Ta2Nb2C3 in C2/m, (101) surface / r2SCAN / work function 3.8 eV
ordered PbZr<sub>0.6</sub>Ti<sub>0.4</sub>O<sub>3</sub> in Cm, monoclinic / HSE06 / theoretical band gap 3.9 eV
MoZrSi in Pnma, orthorhombic / r2SCAN / energy of the cheapest swap of two unlike atoms 1.62 eV
Nb<sub>4</sub>Ag<sub>2</sub>O<sub>11</sub> in Cc, monoclinic / an optimally tuned hybrid (PBE-based, with a spin-orbit correction) / theoretical excess of the least direct gap over the band gap, by the optimally tuned hybrid 0.03 eV
CaHg3Sn in Pm-3m / r2SCAN / shear modulus 7 GPa / Young's modulus 21 GPa
SnPbS<sub>2</sub> in Pmn2<sub>1</sub>, orthorhombic / HSE06+D3 / volume 24 Å³ per atom
MgCaSrTeO<sub>6</sub> in Pc, monoclinic, (1 0 0) surface plane / r2SCAN / surface energy 1.4 J/m²
strontium digermanide in P-3m1, trigonal / rev-vdW-DF2 / formation energy -0.6 eV per atom